Computed values

r²SCAN run on BaMn2Sn2 (I4/mmm, No. 139), neutral missing tin atom, supercell size: 25 atoms finished: density of states within about 0.4 eV of the Fermi energy = 0.411 states/eV per atom, total spin moment per cell = 0.043 μ_B, maximum local spin moment = 3.898 μ_B
OFR2 run on ZrPd7As2 (I4/mmm) finished: density of states within about 0.4 eV of the Fermi energy = 0.438 states/eV per atom